First-principles data

formula  space group  system  method  remark  result
ordered In0.75Ga0.25Te0.5Se0.25S0.25  Cm  -  DFT-LDA  -  ΔHf -0.42 eV atom⁻¹
ordered PbS0.2Te0.8  R3m  -  r2SCAN meta-GGA  -  hole eff. mass (directional harmonic avg.) 0.797 mₑ
BaAg2SnS2Se2  C2  +1% biaxial strain in the (001) plane  DD-PBE0  -  calculated band gap 1.31 eV
ordered Mg0.75Hg0.25S0.75Te0.25  Pmm2  -  PBEsol+D3(BJ)  doubtful: it includes the strain energy of another functional's geometry  ΔHf -1.02 eV atom⁻¹